CH3CHCH* dissociation to CH3CCH* + H* at the (10-15) surface of ruthenium / harmonic transition-state theory on rev-vdW-DF2 (remark: this method missed its lab check on barriers) / log10 of the forward rate constant in s⁻¹ (200 °C): 12.2 / log10 of the forward rate constant in s⁻¹ (300 °C): 12.4 / log10 of the forward rate constant in s⁻¹ (400 °C): 12.5 / log10 of the backward rate constant in s⁻¹ (300 °C, per site at unit coverages): 5.1
clean Si0.75Ge0.25(001)-2×1, band of the antisymmetric Si-Cl stretch of Cl bonded to Si (one mode per cell) at the reacting site after the step SiH2Cl2(g) → SiHCl2* + H* (at the two atoms of one dimer (bare Si and bare Si)), 2.4 nm² cell / PBEsol (remark: not checked against measurements; the product may have lower forms) / infrared intensity (per cell, field normal to the surface): 0.4 km/mol
amorphous Al2O3 with 7.2 OH per nm², reaction O-H* + MoOF4 → O-MoOF3* + HF at a full inhibitor layer of aniline (bound by aniline + OH* → C6H6N* + H2O; 4.5 per nm²), less one molecule per cell,, 1.11 nm² cell, gas at 10 Pa / transition-state theory on rev-vdW-DF2//r2SCAN+rVV10 (remark: not checked against measurements; a higher saddle may lie on the way; one patch of a glass that a learned potential made; other bonds change too; the slab has a lower form; with estimated vibrations) / log10 of the net rate per site in s⁻¹, ignoring competing reactions (250 °C): -6.7 / log10 of the net rate per site in s⁻¹, ignoring competing reactions (400 °C): -5.4 / log10 of the net rate per site in s⁻¹, ignoring competing reactions (550 °C): -4.5
Pca2₁ HfO2 with Y on 6.25% and Nb on 6.25% of the cation sites, stress-free, one quasi-random Hf28Y2Nb2O64 cell, uniform polarization reversal with the polar and spacer layers swapping roles / PBEsol (remark: not checked against measurements) / energy of the reversed state relative to the start, with the dopants left in place: -1.4 meV per formula unit / spontaneous polarization (half the charge switched along c): 54.1 μC/cm²
gas-phase Ga(OH)2⁺ production via e⁻ + Ga(OH)3 → Ga(OH)2⁺ + OH + 2e⁻ / CCSD(T)//ωB97X-D3(BJ) (remark: not checked against measurements) / thermochemical threshold energy at 0 K: 12.22 eV
S-covered NiAl(110) at a coverage of 4.3 S atoms/nm², starting from the clean surface, removal of one surface atom as Ni(g), 0.92 nm² cell / r2SCAN+rVV10 (remark: not checked against measurements; an upper bound) / removal energy (at the easiest site found, with any ligands taken from the surface): 5.70 eV
bare NiSi(010), in the setting Pnma, whose b is the shortest axis, surface Si atom (bonded to 4 Ni and Si, and to O of the adsorbate; 0.1 Å above the adsorbate-free surface's top heavy atom; one of 2 alike) beside reacted CF3COOH (split into OH (on Si) and C2F3O (on Ni and Si)), coverage 0.89 per nm² / r2SCAN ΔSCF on r2SCAN+rVV10 geometries (remark: its lab check passed, but had no case like this; the thin slab distorts; the surface is metastable, as it has a lower form; other products may be lower) / core-level Si 2p3/2 binding energy (from the Fermi level, calibrated to one measured line): 99.73 eV / core-level Si 2p3/2 binding-energy shift (relative to the substrate's own line): 0.16 eV / initial-state part of the Si 2p3/2 shift (relative to the substrate's own line): -0.11 eV / final-state (screening) part of the Si 2p3/2 shift (relative to the substrate's own line): 0.27 eV
gas-phase reaction AlMe2Cl + H2O → AlMe2(OH) + HCl / PBE0-D3(BJ) (remark: not checked against measurements) / reaction enthalpy at 298 K: 34.3 kJ/mol / reaction entropy at 298 K and 1 bar: -1 J/(mol K)
h-BN (P63/mmc), missing boron atom (VB), at the measured lattice, charge -2, spin 1/2, about Cs symmetry, nucleus: N with 3 B at 1.44 to 1.49 Å, 2.47 Å from the atom with the most spin, mean of 2 alike / DD-PBE0 on HSE06 geometries / isotropic ¹⁴N hyperfine coupling a: 8.61 MHz / axial ¹⁴N hyperfine coupling b (A∥ = a + 2b): 1.31 MHz / quadrupole coupling eQVzz/h of ¹⁴N: -0.19 MHz / net spin on the atom (in its Voronoi cell): 0.021 electrons
the gas-phase dissociative ionization e⁻ + NbOBr2 → NbBr2⁺ + O + 2 e⁻ / r2SCAN-D4//ωB97X-D3(BJ) (remark: not checked against measurements) / thermochemical threshold energy at 0 K: 15.28 eV
gaseous RuCl3, 10 Pa in 100 Pa of N2 / unimolecular rate theory on PBE0-D3(BJ) (remark: the same calculation in ωB97M-V missed its lab check on main-group rates; spin-orbit coupling is treated only roughly) / log10 of an upper bound on the total one-step unimolecular decomposition rate in s⁻¹ (100 °C): -20.2 / log10 of an upper bound on the total one-step unimolecular decomposition rate in s⁻¹ (200 °C): -13.5 / log10 of an upper bound on the total one-step unimolecular decomposition rate in s⁻¹ (300 °C): -9.2 / log10 of an upper bound on the total one-step unimolecular decomposition rate in s⁻¹ (400 °C): -6.2 / temperature at which an upper bound on the total one-step unimolecular decomposition rate reaches 0.01 s⁻¹: 630 °C
Cu2O(100) with 5.6×10¹⁴ cm⁻² bridging OH (copper native oxide model), MoCl5 adsorbed on a full inhibitor layer of butanethiol (bound by BuSH + OH* → C4H9S* + H2O; 5.6 per nm²), less one molecule per cell,, 1.43 nm² cell / r2SCAN+rVV10 / shortest distance from the molecule's Cl to the surface's Cu: 2.64 Å / shortest distance from the molecule's Mo to the surface's O: 2.16 Å / height of the precursor's Mo above the undisturbed layer's top heavy atom: -2.8 Å / net Bader charge of the adsorbed molecule: -0.99 e
superlattice of alternating rutile TiO2 and SnO2 layers in the (110) orientation, 3 and 1 cation planes in turn, stress-free, space group P1, the ideal rutile cell's axes a ≤ b, single domain at 0 K and fixed strain / LDA (remark: the same calculation in r2SCAN+rVV10 missed its lab check; the rutile cell can't hold a distortion that may lower it; the cell is polar, so this may be a frozen ferroelectric's response; undoped rutile TiO2 comes out much too soft) / mean static permittivity: 220 / static permittivity normal to the layers: 45.2 / static permittivity along a: 58.0 / static permittivity along b: 56.6 / static permittivity along c: 550
bixbyite In2O3 (Ia-3), Cr on In's site, on the In site with 6 O neighbours at a mean 2.18 Å, net spin 2 μB at charge +1 and 3 μB at charge 0, in a metastable form at charge +1 / HSE06 + one-dimensional multiphonon theory (remark: other routes probably dominate; depends on where the coupling is taken; such values missed their lab check badly, and real capture can be far faster) / direct multiphonon capture cross-section at 300 K (electron capture at charge +1): 1.7e-17 cm² / direct multiphonon capture cross-section at 150 K (electron capture at charge +1): 2.2e-17 cm² / direct multiphonon capture cross-section at 450 K (electron capture at charge +1): 1.8e-17 cm² / direct multiphonon capture coefficient at 300 K (electron capture at charge +1): 4.2e-10 cm³/s / activation energy of the capture cross-section near 300 K (electron capture at charge +1): 0.00 eV
amorphous multicomponent oxide with In, Ga and Zn cations in a mole ratio of 4:2:3, O atom (bonded to 1 In, 1 Ga and 2 Zn at 1.90 to 2.27 Å), defect-free, quenched sample 3 / r2SCAN with semicore states (remark: such values missed their lab check; a learned potential made the glass) / quadrupole coupling C_Q of ¹⁷O: 1.75 MHz
isolated neutral Ca–Hf atom pair, lowest electronic state found, positive if the Hf end is positive / scalar-relativistic r2SCAN / dipole moment (1.3 Å apart): -0.47 D / dipole moment (1.4 Å apart): -0.81 D / dipole moment (1.5 Å apart): -1.17 D / dipole moment (1.6 Å apart): -1.57 D / dipole moment (1.8 Å apart): -5.57 D / dipole moment (2 Å apart): -5.03 D
methylated a-SiO2 (SiOCH model) with 2.8 Si-CH3 and 1.4 OH per nm², reaction O-H* + Si2H6 → O-SiH2(SiH3)* + H2, 1.45 nm² cell, gas at 10 Pa / transition-state theory on optB88-vdW//r2SCAN+rVV10 (remark: r2SCAN+rVV10 missed its lab check on sticking probabilities; one patch of a glass that a learned potential made; the slab may have a lower form) / log10 of the net rate per site in s⁻¹, ignoring competing reactions (150 °C): -11.9 / log10 of the net rate per site in s⁻¹, ignoring competing reactions (250 °C): -9.5 / log10 of the net rate per site in s⁻¹, ignoring competing reactions (350 °C): -7.9 / log10 of the net rate per site in s⁻¹, ignoring competing reactions (450 °C): -6.7
amorphous In-Ga-Zn oxide (In:Ga:Zn = 5:1:6), Zn atom (bonded to 5 O; 2.97 Å from the defect) at an O vacancy holding one H (charge +1; as H on metal; the missing O was bonded to 2 In and 2 Zn; nearest metals Zn at 2.0 Å, In at 2.3 Å, Zn at 2.4 Å, In at 2.5 Å and Zn at 2.9 Å) / r²SCAN (remark: not checked against measurements; a learned potential made the glass; without the cell's charged background, about 0.2 eV higher per unit of positive charge; with the core hole its sign may differ) / initial-state Zn 1s binding-energy shift (relative to its element's mean in the defect-free film): -0.10 eV / initial-state Zn 1s binding-energy shift (relative to the same atom without the defect): 0.01 eV
amorphous In-Ga-Zn oxide (In:Ga:Zn = 1:2:1), Zn atom (bonded to 4 O; 2.70 Å from the defect) at an O vacancy (charge +2; the missing O was bonded to 3 Ga; nearest metals Ga at 2.0 Å, Ga at 2.1 Å, Ga at 2.2 Å, Zn at 2.7 Å and Zn at 3.1 Å) / r²SCAN (remark: not checked against measurements; a learned potential made the glass; without the cell's charged background, about 0.2 eV higher per unit of positive charge; with the core hole its sign may differ) / initial-state Zn 1s binding-energy shift (relative to its element's mean in the defect-free film): -0.11 eV / initial-state Zn 1s binding-energy shift (relative to the same atom without the defect): -0.03 eV
gas-phase abstraction pathway from SiH(CH3)3 + H to SiH(CH2)(CH3)2 + H2 / transition-state theory with Eckart tunneling on PBE0-D3(BJ)//ωB97X-D3(BJ) / log10 of the rate constant in cm³ molecule⁻¹ s⁻¹ (100 °C, high-pressure limit): -13.8 / log10 of the rate constant in cm³ molecule⁻¹ s⁻¹ (200 °C, high-pressure limit): -13.2 / log10 of the rate constant in cm³ molecule⁻¹ s⁻¹ (300 °C, high-pressure limit): -12.7 / log10 of the rate constant in cm³ molecule⁻¹ s⁻¹ (400 °C, high-pressure limit): -12.3
gas-phase reaction GaH2(NCO) → GaH + HNCO / transition-state theory on r2SCAN-D4//PBE0-D3(BJ) (remark: not checked against measurements) / log10 of the high-pressure rate constant in s⁻¹ (200 °C): -11.5 / log10 of the high-pressure rate constant in s⁻¹ (300 °C): -7.1 / log10 of the high-pressure rate constant in s⁻¹ (400 °C): -4.0
m-ZrO2, indium at the zirconium position (InZr), net spin 1 μB at charge 0 and 0 μB at charge -1 / r²SCAN (remark: the same atoms are lower as another defect; depends on the cell's size; the host itself traps this carrier about as well; this method missed its lab check) / transition level above valence band (0/-1): 0.08 eV / transition level below conduction band (0/-1): 4.08 eV
Si, aluminum–gold defect pair (AlSi–AuSi), charge +1, spin 1/2, about Cs symmetry, nucleus: Si with 3 Si at 2.33 to 2.37 Å and 1 Au at 2.45 Å, 4.12 Å from the atom with the most spin, mean of 2 alike / r2SCAN on HSE06 geometries (remark: rough, as it's sensitive to the k-mesh; the isotropic part lacks core polarization) / isotropic ²⁹Si hyperfine coupling a: -16.3 MHz / axial ²⁹Si hyperfine coupling b (A∥ = a + 2b): -8.39 MHz
Co(CH2CCH2) on Co(0001) / optB88-vdW//rev-vdW-DF2 (remark: the same calculation in rev-vdW-DF2 missed its lab check) / formation energy (against Co(s), CH4(g) and H2(g)): 3.78 eV
Ca/Hf co-substituted wurtzite GaN with cation-site fractions of 12.5% Ca and 12.5% Hf, stress-free, one quasi-random Ga36Ca6Hf6N48 cell / HSE06 (remark: not checked against measurements) / electromechanical coupling kt²: 5.9 %
C (Fd-3m), interstitial Li / r2SCAN with HSE06 band edges (remark: the carriers may be the host's own; a lower state may be missing; a further charge may be stable) / highest stable charge: 1 e / lowest stable charge: 0.00 e
amorphous multicomponent oxide with In, Ga and Zn cations in a mole ratio of 3:1:2, O atom (bonded to 2 In and 1 Zn; 3.90 Å from the defect) at an O vacancy (charge +2; the missing O was bonded to 1 In, 2 Ga and 1 Zn; nearest metals Zn at 2.0 Å, In at 2.1 Å, Ga at 2.2 Å, Ga at 2.3 Å and In at 3.7 Å) / r²SCAN (remark: such values missed their lab check; a learned potential made the glass; includes a lasting rearrangement of the glass) / quadrupole coupling C_Q of ¹⁷O: 4.28 MHz / field-gradient asymmetry η: 0.16
dissociative attachment of a free electron to an isolated CdBr molecule producing Cd and Br⁻ / CCSD(T)//ωB97X-D3(BJ) (remark: not checked against measurements) / thermochemical threshold energy at 0 K: -1.89 eV
the reaction N2O* → NO* + N* on Rh(111) / harmonic transition-state theory on rev-vdW-DF2 (remark: this method missed its lab check on barriers) / log10 of the forward rate constant in s⁻¹ (200 °C): 10.7 / log10 of the forward rate constant in s⁻¹ (300 °C): 11.1 / log10 of the forward rate constant in s⁻¹ (400 °C): 11.3 / log10 of the backward rate constant in s⁻¹ (300 °C, per site at unit coverages): -5.3 / log10 of the reaction probability per collision from the gas (300 °C): -0.4
rutile TiO2, (110) film clamped to the lattice of IrO2, space group Cmm2, the ideal rutile cell's axes a ≤ b, single domain at 0 K and fixed strain / LDA (remark: the same calculation in r2SCAN+rVV10 missed its lab check; the cell is polar, so this may be a frozen ferroelectric's response; undoped rutile TiO2 comes out much too soft) / permittivity between fields of ±1 MV/cm (normal to the film): 85.4 / polarization induced by 1 MV/cm (normal to the film): 7.47 μC/cm² / energy density stored at 1 MV/cm (normal to the film): 3.70 J/cm³
crystalline SnF4 (I4/mmm), etch reaction SnF4(s) + 4 Hhfac(g) → Sn(hfac)4(g) + 4 HF(g) / r2SCAN+rVV10 / overall reaction energy per atom removed: 1.68 eV
cubic BP, carbon at the boron position (CB), charge +1, no free-carrier scattering, 1e20 defects/cm³ / r2SCAN + T-matrix and Boltzmann transport (remark: this method missed its lab check on dopants that give free carriers) / lattice thermal conductivity at 200 K: 855 W/(m K) / lattice thermal conductivity at 400 K: 301 W/(m K) / lattice thermal conductivity at 600 K: 182 W/(m K)